DFT results

HSE06 ΔSCF on r2SCAN+rVV10 geometries run on bare monoclinic-phase HfO2 (-111) substrate, surface Hf atom (bonded to 6 O, and to F of the adsorbate; 1.0 Å below the adsorbate-free surface's top heavy atom; one of 2 alike) beside the adsorbed product of the step MoF6 → MoF5* + F*, θ = 0.76 nm⁻² (remark: its lab check passed, but had no case like this; its calibration, in a metal, may not carry over; the product may have lower forms; less sure for a transition metal in a compound) finished: Hf 4f7/2 XPS peak position on a binding-energy scale zeroed at the adsorbate-free surface's vacuum level and calibrated with one measured line = 22.03 eV